{"compound": "Y2Ru3Ge5", "space_group": "Ibam, no. 72", "method": "r2SCAN", "remark": "metallic, and in good metals electrons carry most of the heat", "bulk over shear modulus": 1.93, "longitudinal sound speed [km/s]": 5.58, "transverse sound speed [km/s]": 3.09, "mean sound speed [km/s]": 3.44, "Debye temperature [K]": 395, "minimum lattice thermal conductivity [W/(m K)]": 0.97}
{"compound": "Sr2Pd3CuGa4", "space_group": "P-4m2, no. 115", "method": "r2SCAN", "remark": "metallic, and in good metals electrons carry most of the heat", "bulk over shear modulus": 4.30, "longitudinal sound speed [km/s]": 3.94, "transverse sound speed [km/s]": 1.66, "mean sound speed [km/s]": 1.88, "Debye temperature [K]": 207, "minimum lattice thermal conductivity [W/(m K)]": 0.55}
{"compound": "Mn4Co8GeSi3", "space_group": "R-3m", "method": "r2SCAN", "remark": "metallic, and in good metals electrons carry most of the heat", "bulk over shear modulus": 1.87, "longitudinal sound speed [km/s]": 7.04, "transverse sound speed [km/s]": 3.93, "mean sound speed [km/s]": 4.38, "Debye temperature [K]": 585, "minimum lattice thermal conductivity [W/(m K)]": 1.7}
{"compound": "ScOF", "space_group": "P2_1/c, no. 14", "method": "r2SCAN", "bulk over shear modulus": 2.11, "longitudinal sound speed [km/s]": 5.52, "transverse sound speed [km/s]": 2.98, "mean sound speed [km/s]": 3.32, "Debye temperature [K]": 428, "minimum lattice thermal conductivity [W/(m K)]": 1.2}